Computed values

Compound	Case	Theory	Remark	Result
Pt(MeCp)Me3 adsorbed on amorphous Si3N4 with 4.3 NH2 and 4.3 NH per nm²	undissociated, 0.86 molecules/nm²	r²SCAN+rVV10	one small patch, and a learned potential made the glass; the surface is metastable, as it has a lower form	shortest nonbonded distance from adsorbate H to surface Si 2.90 Å; largest change in Pt-C bond length on adsorption -0.020 Å
W(NtBu)2(NMe2)2 adsorbed on bare α-quartz SiO2(0001), closed by siloxane bridges	undissociated, 0.70 molecules/nm²	r²SCAN+rVV10	-	shortest nonbonded distance from adsorbate H to surface Si 3.00 Å